First-principles data

We ran LAK on L11 PtCu (R-3m) (remark: not checked against measurements) and found that its Fermi surface area summed over both spins is 36.9 Å⁻², its mean Fermi velocity is 8.87 ×10⁵ m/s and its density of states at the Fermi level is 0.362 states/(eV atom).
We ran hybrid DFT (HSE06) on ScGe (Cmcm) (remark: not checked against measurements) and found that its Fermi surface area summed over both spins is 19.2 Å⁻², its mean Fermi velocity is 6.24 ×10⁵ m/s and its density of states at the Fermi level is 0.377 states/(eV atom).
When AuCu3-type YSn3 (Pm-3m) is calculated with DFT-PBEsol (remark: not checked against measurements), the Fermi surface area summed over both spins is 33.7 Å⁻², the mean Fermi velocity is 10.4 ×10⁵ m/s and the density of states at the Fermi level is 0.558 states/(eV atom).
We ran r²SCAN + SOC on fluorite-type In₂Au (remark: not checked against measurements) and found that its Fermi surface area summed over both spins is 26.5 Å⁻², its mean Fermi velocity is 12.2 ×10⁵ m/s and its density of states at the Fermi level is 0.334 states/(eV atom).
When Al6Re (Cmcm) is calculated with DFT-PBEsol (remark: not checked against measurements), the Fermi surface area summed over both spins is 10.6 Å⁻², the mean Fermi velocity is 5.68 ×10⁵ m/s and the density of states at the Fermi level is 0.212 states/(eV atom).
We ran LAK on CsCl-type RhMg (remark: not checked against measurements) and found that its Fermi surface area summed over both spins is 39.6 Å⁻², its mean Fermi velocity is 8.24 ×10⁵ m/s and its density of states at the Fermi level is 0.445 states/(eV atom).
We ran RPBE on trigonal In₃Ni₂ (P-3m1, no. 164) (remark: not checked against measurements) and found that its Fermi surface area summed over both spins is 20.3 Å⁻², its mean Fermi velocity is 7.23 ×10⁵ m/s and its density of states at the Fermi level is 0.363 states/(eV atom).
We ran TASK on tetragonal Ag₂CaGe₂ (I4/mmm, no. 139) (remark: not checked against measurements) and found that its Fermi surface area summed over both spins is 19.3 Å⁻², its mean Fermi velocity is 9.88 ×10⁵ m/s and its density of states at the Fermi level is 0.252 states/(eV atom).
We ran DFT-PBEsol on gamma2′-CdAu (remark: not checked against measurements) and found that its Fermi surface area summed over both spins is 33.9 Å⁻², its mean Fermi velocity is 14.3 ×10⁵ m/s and its density of states at the Fermi level is 0.274 states/(eV atom).
When PtCd (P4/mmm) is calculated with LAK (remark: not checked against measurements), the Fermi surface area summed over both spins is 27.1 Å⁻², the mean Fermi velocity is 12.5 ×10⁵ m/s and the density of states at the Fermi level is 0.256 states/(eV atom).
When tetragonal InPd₂Hf₂ (P4/mbm, no. 127) is calculated with TASK (remark: not checked against measurements; the lattice has imaginary phonons at 295 K in one or more functionals), the Fermi surface area summed over both spins is 18.4 Å⁻², the mean Fermi velocity is 5.81 ×10⁵ m/s and the density of states at the Fermi level is 0.432 states/(eV atom).
When hexagonal Cu₅Ca (P6/mmm, no. 191) is calculated with hybrid DFT (HSE06) (remark: not checked against measurements), the Fermi surface area summed over both spins is 31.8 Å⁻², the mean Fermi velocity is 10.7 ×10⁵ m/s and the density of states at the Fermi level is 0.287 states/(eV atom).
When epsilon-dititanium nitride (P4₂/mnm, no. 136) is calculated with hybrid DFT (HSE06) (remark: not checked against measurements), the Fermi surface area summed over both spins is 23.7 Å⁻², the mean Fermi velocity is 5.13 ×10⁵ m/s and the density of states at the Fermi level is 0.364 states/(eV atom).
We ran DFT (r2SCAN) on trigonal In₃Pd₂ (P-3m1, no. 164) (remark: not checked against measurements) and found that its Fermi surface area summed over both spins is 20.6 Å⁻², its mean Fermi velocity is 10.2 ×10⁵ m/s and its density of states at the Fermi level is 0.267 states/(eV atom).
When hexagonal Ni₃Li₅N₃ (P-62m, no. 189) is calculated with DFT-PBEsol (remark: not checked against measurements), the Fermi surface area summed over both spins is 26.9 Å⁻², the mean Fermi velocity is 5.86 ×10⁵ m/s and the density of states at the Fermi level is 0.318 states/(eV atom).
We ran DFT-PBEsol on orthorhombic IrZr (Cmcm, no. 63) (remark: not checked against measurements) and found that its Fermi surface area summed over both spins is 18.4 Å⁻², its mean Fermi velocity is 6.07 ×10⁵ m/s and its density of states at the Fermi level is 0.359 states/(eV atom).
When gamma-titanium aluminide is calculated with r²SCAN + SOC (remark: not checked against measurements), the Fermi surface area summed over both spins is 33.7 Å⁻², the mean Fermi velocity is 4.66 ×10⁵ m/s and the density of states at the Fermi level is 0.773 states/(eV atom).
We ran LAK on tetragonal Pt₂Si (diplatinum silicide) (I4/mmm, no. 139) (remark: not checked against measurements) and found that its Fermi surface area summed over both spins is 28.1 Å⁻², its mean Fermi velocity is 12.4 ×10⁵ m/s and its density of states at the Fermi level is 0.230 states/(eV atom).
When CaPd2P2 (I4/mmm) is calculated with RPBE (remark: not checked against measurements), the Fermi surface area summed over both spins is 22.6 Å⁻², the mean Fermi velocity is 6.51 ×10⁵ m/s and the density of states at the Fermi level is 0.381 states/(eV atom).
We ran hybrid DFT (HSE06) on hexagonal Zn₅Ca (P6/mmm, no. 191) (remark: not checked against measurements) and found that its Fermi surface area summed over both spins is 25.6 Å⁻², its mean Fermi velocity is 10.8 ×10⁵ m/s and its density of states at the Fermi level is 0.279 states/(eV atom).
We ran RPBE on tetragonal Cu₂CaSi₂ (I4/mmm, no. 139) (remark: not checked against measurements) and found that its Fermi surface area summed over both spins is 24.2 Å⁻², its mean Fermi velocity is 8.30 ×10⁵ m/s and its density of states at the Fermi level is 0.311 states/(eV atom).
When Ni2ZrAl (Fm-3m) is calculated with RPBE (remark: not checked against measurements; the lattice has imaginary phonons at 295 K in one or more functionals), the Fermi surface area summed over both spins is 31.4 Å⁻², the mean Fermi velocity is 3.76 ×10⁵ m/s and the density of states at the Fermi level is 0.837 states/(eV atom).
We ran DFT-PBEsol on A15 AlMo₃ (remark: not checked against measurements) and found that its Fermi surface area summed over both spins is 20.9 Å⁻², its mean Fermi velocity is 5.14 ×10⁵ m/s and its density of states at the Fermi level is 0.404 states/(eV atom).
When hexagonal NbS (niobium monosulfide) (P-6m2, no. 187) is calculated with LAK (remark: not checked against measurements), the Fermi surface area summed over both spins is 37.3 Å⁻², the mean Fermi velocity is 6.21 ×10⁵ m/s and the density of states at the Fermi level is 0.639 states/(eV atom).